Calculated properties

DFT (r2SCAN) predicts that TaN in P-62m (ε-phase structure, in tension along [0001], other stresses relaxed) has a transverse strain perpendicular to the loading direction and to [2-1-10] at 1% tensile strain of -0.2 %, a transverse strain perpendicular to the loading direction and to [2-1-10] at 2.5% tensile strain of -0.5 %, a transverse strain perpendicular to the loading direction and to [2-1-10] at 5% tensile strain of -1.0 %, a transverse strain perpendicular to the loading direction and to [2-1-10] at 7.5% tensile strain of -1.5 %, a transverse strain perpendicular to the loading direction and to [2-1-10] at 10% tensile strain of -2.0 % and a transverse strain perpendicular to the loading direction and to [2-1-10] at 12.5% tensile strain of -2.4 %. DFT (r2SCAN) predicts that an ordered alloy with Se on 1 of 16 Cu sites in Cu in Fm-3m (neutral Cu15Se cell of symmetry Im-3m, in tension along [110], other stresses relaxed) has a transverse strain ε_[001] under an applied tensile strain of 8.8% of -8.3 %, a transverse strain ε_[001] under an applied tensile strain of 9.4% of -9.0 % and a transverse strain ε_[001] under an applied tensile strain of 10% of -9.7 %. DFT (r2SCAN) gives AlAs in F-43m (under a constant hydrostatic pressure of 4 GPa, in tension along [100], other stresses relaxed, stress and strain counted from the hydrostatic state) a transverse strain ε_[010] under an applied tensile strain of 1% of -0.3 %, a transverse strain ε_[010] under an applied tensile strain of 2.5% of -0.9 %, a transverse strain ε_[010] under an applied tensile strain of 5% of -1.7 %, a transverse strain ε_[010] under an applied tensile strain of 7.5% of -2.4 %, a transverse strain ε_[010] under an applied tensile strain of 10% of -3.1 % and a transverse strain ε_[010] under an applied tensile strain of 12.5% of -3.6 %. DFT (r2SCAN) predicts that an ordered alloy with B on 1 of 8 Al sites in AlN in P6₃mc (wurtzite structure, neutral Al7BN8 cell of symmetry P3m1, in tension along [0001], other stresses relaxed) (remark: the structure may change to another form before the highest stress) has a transverse strain ε_[2-1-10] under an applied tensile strain of 14.4% of -1.6 %, a transverse strain ε_[2-1-10] under an applied tensile strain of 14.7% of -1.7 %, a transverse strain ε_[2-1-10] under an applied tensile strain of 15.3% of -1.7 %, a transverse strain ε_[2-1-10] under an applied tensile strain of 16.6% of -1.7 %, a transverse strain ε_[2-1-10] under an applied tensile strain of 17.8% of -1.7 % and a transverse strain ε_[2-1-10] under an applied tensile strain of 18.4% of -1.7 %.